Computed values

According to GGA-PBEsol, Ag2PbO2 (silver plumbite) in C2/c (+1.2% equibiaxial strain in (010)) has a ΔE vs. the undeformed cell of 1.310 meV atom⁻¹ and a mean in-plane stress σ∥ (positive = tensile) of 1.024 GPa.
According to r2SCAN+D3(BJ), InGa3Te2Se2 in R3m (+0.5% biaxial strain in the (0001) plane) has a ΔE vs. the undeformed cell of 0.423 meV atom⁻¹ and a mean in-plane stress σ∥ (positive = tensile) of 0.468 GPa.
At the PET-OMAD-S (machine-learned potential) level, fergusonite LaNbO4 in C2/c (-2.4% biaxial strain in the (001) plane) shows a ΔE vs. the undeformed cell of 5.966 meV atom⁻¹ and a mean in-plane stress σ∥ (positive = tensile) of -2.927 GPa.
At the MACE-MPA-0 (machine-learned potential) level, α-Ta2C in P-3m1 (+3.6% shear strain between [11-20] and [1-100]) shows a ΔE vs. the undeformed cell of 8.937 meV atom⁻¹ and a shear stress of 5.768 GPa.
According to PET-MAD-S 1.6 (machine-learned potential), Mo3WO12 in Cm (-2.4% equibiaxial strain in (001)) has a ΔE vs. the undeformed cell of 9.743 meV atom⁻¹ and a mean in-plane stress σ∥ (positive = tensile) of -4.928 GPa.
According to PET-OMat-S (machine-learned potential), Mg2STe in R3m (+3% [1-100]/[0001] shear strain) has a ΔE vs. the undeformed cell of 0.967 meV atom⁻¹ and a shear stress of 0.366 GPa.
According to CHGNet 0.3.0+D3(BJ) (machine-learned potential), TaNO in C2/m (-0.8% equibiaxial strain in (001)) has a ΔE vs. the undeformed cell of 1.895 meV atom⁻¹ and a mean in-plane stress σ∥ (positive = tensile) of -2.817 GPa.
At the r2SCAN meta-GGA level, Sn2SeS3 in R-3m (+1.2% biaxial strain in the (0001) plane) shows a ΔE vs. the undeformed cell of 2.069 meV atom⁻¹ and a mean in-plane stress σ∥ (positive = tensile) of 1.101 GPa.
According to GGA-PBEsol, In3AlAs2Sb2 in P3m1 (-2% uniaxial strain along [0001]) has a ΔE vs. the undeformed cell of 3.347 meV atom⁻¹ and a uniaxial stress (tension positive) of -1.784 GPa.
At the PET-MAD-S 1.6 (machine-learned potential) level, ZnGa2STe2Se in P1 (+0.8% equibiaxial strain in (100)) shows a ΔE vs. the undeformed cell of 0.799 meV atom⁻¹ and a mean in-plane stress σ∥ (positive = tensile) of 0.591 GPa.
According to DFT-LDA, CdSiF6 in R-3 (-1% biaxial strain in the (10-10) plane) has a ΔE vs. the undeformed cell of 0.572 meV atom⁻¹ and a mean in-plane stress σ∥ (positive = tensile) of -0.882 GPa.
According to SevenNet-l3i5+D3(BJ) (machine-learned potential), TiP2O6F2 in P-3m1 (-0.75% biaxial strain in the (0001) plane) has a ΔE vs. the undeformed cell of 1.048 meV atom⁻¹ and a mean in-plane stress σ∥ (positive = tensile) of -1.720 GPa.